First-principles data

formula  symmetry  system  method  computed minimum direct energy gap [eV]  experiment
rutile GeO2  P42/mnm  (100) surface, 8.9 Å film  PBE+D3(BJ)  2.287  bulk GeO2 (rutile, P42/mnm): band gap 4.68 eV